Computed values

three-reactant thermal ALD of copper on the Cu(111) facet, with a [CuI]3 dose, then an O$_2$ dose, then a NH$_3$ dose, doses: 10 Pa for 2 s then 100 Pa for 10 s then 100 Pa for 10 s, with 5 s purges by a mean-field microkinetic model on optB88-vdW//rev-vdW-DF2 (worse than guessing on published processes) (remark: this model missed its lab check; growth may be false or begin too cold, as the functionals may put it too far downhill; saturation is unsure, as dense layers rebuild the surface; no growth of Cu, with solid CuO favoured) → net growth per cycle (GPC) of Cu at 100 °C 0.00 atoms/nm²